At the r2SCAN meta-GGA level, Fe3 Mo1 Nb2 (R-3m, no. 166) shows an E_f of 0.2 eV atom⁻¹.
At the DFT (PBEsol) level, Co1 F3 K1 (P4/mmm, no. 123) (remark: doubtful: it relaxed to a cell whose proportions differ from the given one's by over 8%) shows an E_f of -2.2 eV atom⁻¹.